Calculated properties

r²SCAN run on PbGe4Si7 (Cm) finished: incompressibility = 79 GPa
PET-OMAD-S (machine-learned potential) run on MoN2Ti (P-6m2) finished: incompressibility = 297 GPa